Calculated properties

1. monoclinic HfO2 (P21/c), Sc on Hf's site next to a vacancy of O, in its lowest form at each charge: HSE06 (remark: the supercell may bias an open shell's anisotropy; not checked against measurements) lowest eigenvalue of the elastic dipole tensor in charge state 0 (positive for lattice expansion) -4.3 eV, median of the three elastic dipole tensor eigenvalues for the defect with charge 0 (positive when the crystal tends to expand) -2.4 eV, elastic dipole tensor, max. principal value (q = 0, > 0 for expansion) -0.4 eV
2. monoclinic zirconia (P2$_1$/c), (Cl$_\text{O}$–Y$_\text{Zr}$) defect complex, charge +1, spin 1/2, on the O site with 3 Zr at a mean 2.09 Å, about C1 symmetry, nucleus: O with 4 Zr at 2.17 to 2.28 Å, 2.82 Å from the atom with the most spin: HSE06 (remark: this charge is never the stable one) Fermi contact hyperfine coupling a$_{iso}$ of ¹⁷O -4.67 MHz, ¹⁷O anisotropic HFCC A$_{aniso}$ (A∥ = A$_{iso}$ + 2A_aniso) -3.99 MHz, oxygen-17 quadrupole coupling constant (QCC) -0.94 MHz, asymmetry of the EFG tensor 0.30, Voronoi atomic spin population ρ 0.021 electrons, s-orbital spin population in the atom's PAW sphere 0.001 electrons
3. amorphous In-Zn-O with In:Zn = 1:5, O atom (bonded to 1 In and 4 Zn at 2.00 to 2.17 Å), quenched, defect-free, sample ID 3: LAK on r²SCAN geometries (remark: such values missed their lab check; a learned potential made the glass; the sign means little, as η is near 1) nuclear quadrupole coupling constant C_Q of ¹⁷O -2.05 MHz
4. amorphous Ga-Zn oxide (Ga:Zn = 5:1), Ga atom (bonded to 5 O; 3.92 Å from the defect) at interstitial H (charge -1; as H on metal; nearest metals Ga at 1.5 Å, Ga at 2.5 Å, Ga at 2.8 Å, Ga at 2.9 Å and Ga at 2.9 Å): LAK on r²SCAN geometries (remark: such values missed their lab check; a learned potential made the glass; usually not the lowest form at this charge; includes a lasting rearrangement of the glass) NQCC C_Q for Ga-71 -12.8 MHz
5. HZO (Pc), (Al$_\text{Hf}$–Al$_\text{Hf}$) defect complex, polar orthorhombic phase, Hf and Zr in alternate (001) planes, charge -1, spin 1/2, about C1 symmetry, nucleus: Al with 5 O at 1.86 to 2.21 Å, part of the defect, 2.75 Å from the atom with the most spin: HSE06 (remark: this charge is never the stable one; the isotropic part lacks core polarization) principal ²⁷Al hyperfine coupling of smallest magnitude -3.14 MHz, intermediate-magnitude principal component of A(²⁷Al) -4.83 MHz, largest-magnitude principal value of the ²⁷Al hyperfine tensor -4.95 MHz
6. ferroelectric o-phase (Pca21) HfO$_2$ (001) layer between two grounded Mo (110) contacts, 8 cation planes thick, bcc Mo strained to fit the film, abrupt single-domain model, polarization counted from cubic fluorite, with 1/2 O removed and 1/2 N added for each outermost cation at its top interface, at the bottom electrode: r²SCAN+rVV10 (remark: this method missed its lab check; includes any change in the interface's bonding) n-type Schottky barrier for P away from the electrode relative to P toward it -0.55 eV, effective screening length λ$_{eff}$ -0.045 angstrom
7. the transition state of the gas-phase protolysis BBr2Cl + HCl → BBrCl2 + HBr, singlet path: ωB97X-D3(BJ) breaking boron–bromine bond distance 2.17 angstrom, Mayer bond index of the breaking B···Br bond 0.82, breaking hydrogen–chlorine bond distance 1.56 angstrom, Mayer bond index of the breaking H···Cl bond 0.45, B-Cl distance (forming bond) 1.97 angstrom, Mayer bond order of the incipient B···Cl bond 0.85
8. Al(CH3)3 adsorbed on Al-terminated γ-TiAl(110) precovered with 4.4 N(CH3)2 per nm², slab area 1.37 × 10⁻¹⁴ cm² per cell: optB88-vdW//rev-vdW-DF2 (remark: the same calculation in rev-vdW-DF2 missed its lab check on clean surfaces; an adsorbed state may be short-lived; it may split as it lands) ΔE$_{ads}$ (negative for stable adsorption) -0.59 eV
9. substitutional Ir at a site 3.7 Å below the Cu(110) surface: BEEF-vdW on rescaled rev-vdW-DF2 geometries (remark: the same calculation in rev-vdW-DF2 missed its lab check on pure metals) substitutional energy of Ir at the Cu site (μ_Ir and μ_Cu from the pure solids) 0.19 eV
10. triniobium aluminide (Pm$\bar{3}$n), suspended 0.63 nm diameter [111]-oriented nanowire, 16 atoms per unit cell, composition Al$_4$Nb$_{12}$, T = 300 K, transport along the wire axis: RPBE on rescaled r²SCAN geometries (remark: not checked against measurements; partly reconstructed from the ideal cut; functionals differ widely on its moments; its moments gain little, and may vanish with more k-points) ballistic electrical conductance for a chemical potential shift of -0.2 eV 1.57 G₀, ballistic electrical conductance for a chemical potential shift of -0.1 eV 0.945 G₀, ballistic electrical conductance for a chemical potential shift of +0.1 eV 1.18 G₀, ballistic electrical conductance for a chemical potential shift of +0.2 eV 1.77 G₀
11. substitutional carbon (C_O) with additional hydrogen near the a-HfO$_2$/a-In$_3$GaZn$_2$O$_8$ heterointerface, in the amorphous In$_3$GaZn$_2$O$_8$, 2.5 Å away from interface 1: TASK (remark: one site in one model; shallow levels aren't counted; the passivant doesn't stay bonded at the defect; includes a wider rearrangement of the stack; its depth differs with its charge) thermodynamically stable charge state with E$_F$ at the valence band maximum of amorphous In$_3$GaZn$_2$O$_8$ 7 e, thermodynamically stable charge state for E$_F$ at the a-In$_3$GaZn$_2$O$_8$ CBM -1 e
12. β-Si$_3$N$_4$(0001) slab terminated by 6.0 OH and 6.0 NH per square nanometer of surface, C atom (in C12H33N4Zr; bonded to 2 H, N and C; C-N 1.49 Å, C-C 1.51 Å) of reacted Zr(NEtMe)4 (turned into C12H33N4Zr (with H from the slab, on O)), areal coverage of 0.67 per square nanometer: HSE06 ΔSCF on r²SCAN+rVV10 geometries (remark: its lab check passed, but had no case like this; the surface is metastable, as it has a lower form; other products may be lower) C 1s core ionization energy (relative to the vacuum level of the surface with no adsorbate, calibrated using one experimental peak) 291.57 eV